First-principles data

[transition-state theory on ωB97M-V//r²SCAN+rVV10] a-SiO2 (4.1 OH/nm²), MoO2Cl2 adsorbed on a full inhibitor layer of (diethylamino)trimethylsilane (bound by SiMe3(NEt2) + H* → SiC3H9* + C4H11N; 2.8 per nm²), 1.45 nm² cell, gas at 10 Pa (remark: not checked against measurements; one patch of a glass that a learned potential made; the slab has a lower form; with estimated vibrations): log10 of the equilibrium fractional coverage by the intact molecule at 400 °C, ignoring reactions = -9.4